Q: What does DFT-PBE give for rhombohedral perovskite CuLaO3?
A: The ΔH_f is -1.98 eV per atom.

Q: What does r2SCAN+U give for Cr10O16Sr3 (Cmm2)?
A: The ΔH_f is -2.44 eV per atom.

Q: What does r2SCAN+U give for Fe3MgMn2O8 (Cm)?
A: The ΔH_f is -1.98 eV per atom.

Q: What does DFT-r2SCAN give for LiBiCl4 (I41/a)?
A: The ΔH_f is -1.44 eV per atom.

Task: estimate the DFT-r2SCAN result for CrO6Sr2U (P2_1/c).
Answer: ΔH_f -3.23 eV per atom

Q: What does DFT-r2SCAN give for BF6Na (P-1)?
A: The ΔH_f is -2.38 eV per atom.

Q: What does DFT-r2SCAN give for Cs2CuO2 (I4/mmm)?
A: The ΔH_f is -1.12 eV per atom.

Task: estimate the r2SCAN+U result for MgMnO6Si2 (C2/c).
Answer: ΔH_f -2.94 eV per atom

Task: estimate the r2SCAN+rVV10 result for Ba2C6Ni3 (P-3m1).
Answer: ΔH_f -0.08 eV per atom

Q: What does DFT-PBEsol give for Ge2La (P-3m1)?
A: The ΔH_f is -0.70 eV per atom.

Task: estimate the DFT-PBEsol result for PPd8 (P-62m).
Answer: ΔH_f -0.14 eV per atom

Task: estimate the DFT-HSE06 result for La2O6TiV (R-3).
Answer: ΔH_f -3.34 eV per atom

Task: estimate the DFT-PBE result for Ni3Zn2Al (P4/mmm).
Answer: ΔH_f -0.39 eV per atom

Task: estimate the r2SCAN+U+rVV10 result for Cl5FeOZn2 (Amm2).
Answer: ΔH_f -1.32 eV per atom

Q: What does DFT-r2SCAN give for KMo8O12Sr (P4/m)?
A: The ΔH_f is -2.00 eV per atom.

Task: estimate the r2SCAN+D4 result for BiIrTi (F-43m).
Answer: ΔH_f -0.56 eV per atom

Q: What does r2SCAN+U+rVV10 give for SrGdMnO4 (I4mm)?
A: The ΔH_f is -3.00 eV per atom.

Task: estimate the DFT-r2SCAN result for BBeHO3 (P2_1).
Answer: ΔH_f -2.35 eV per atom

Task: estimate the DFT-r2SCAN result for Nb2Ni2Be15 (R-3m).
Answer: ΔH_f -0.28 eV per atom

Task: estimate the HSEsol result for AgBr2Cs2I (Cmc2_1).
Answer: ΔH_f -1.33 eV per atom

Q: What does r2SCAN+rVV10 give for EuFI (Pnma)?
A: The ΔH_f is -3.02 eV per atom.

Task: estimate the PBE0 result for LiLuO2 (R-3m).
Answer: ΔH_f -2.96 eV per atom

Q: What does HSEsol give for Br5Cs2Pd (P4/mmm)?
A: The ΔH_f is -1.24 eV per atom.

Q: What does DFT-r2SCAN give for Mn3Co3BP2 (P-62m)?
A: The ΔH_f is -0.51 eV per atom.

Q: What does DFT-r2SCAN give for PtRuS3Si (P2_1)?
A: The ΔH_f is -0.62 eV per atom.

Q: What does DFT-r2SCAN give for AlGaGe2Re2 (P4/nmm)?
A: The ΔH_f is -0.14 eV per atom.

Q: What does DFT-r2SCAN give for As2Cs2Pt (Cmme)?
A: The ΔH_f is -0.63 eV per atom.

Q: What does DFT-r2SCAN give for Li5Mn6N6 (C222)?
A: The ΔH_f is -0.53 eV per atom.

Q: What does DFT-r2SCAN give for BNb2Rh6 (I4/mmm)?
A: The ΔH_f is -0.55 eV per atom.

Q: What does DFT (LDA) give for rhombohedral perovskite HgO3Ti (R3c)?
A: The ΔH_f is -2.19 eV per atom.

Task: estimate the DFT-PBE result for O6Sc2U (P4_2/mnm).
Answer: ΔH_f -3.35 eV per atom

Q: What does DFT-r2SCAN give for K2CuPtO4 (Cmmm)?
A: The ΔH_f is -1.11 eV per atom.